First-principles data

N2 adsorbed on Mo(110) precovered with 2.3 (EtCp) per nm² (1.75 nm² cell) was studied in rev-vdW-DF2, where its nearest surface Mo distance from adsorbate N equals 2.06 Å and its intra-adsorbate N–N bond length equals 1.33 Å.